DFT results

compound  symmetry  case  functional  formation energy [eV per atom]
Mg2AuAgZnCd  P3m1, No. 156  periodic 2/2 multilayer  GGA-PBE  -0.23
Zr4CN3  C2/m, No. 12  -  GGA-PBEsol  -1.74
YBiO2Cl2  P4mm, No. 99  periodic 1/1 multilayer  DFT-LDA  -2.53
HfTiSiGe  Pmmm, No. 47  periodic 1/1 multilayer  PET-MAD-S 1.6 (machine-learned potential)  -0.45
Sc2TaNbO8  P-1, No. 2  periodic 2/2 multilayer  DFT-LDA  -3.54
Ni4GaGeAl2  P4/mmm, No. 123  periodic 2/2 multilayer  GGA-PBE  -0.45
InScGaAlO6  R3  1 + 1 superlattice  DFT-LDA  -2.86
TaNbCN  Pmm2  1 + 1 superlattice  MACE-MPA-0 (machine-learned potential)  -0.63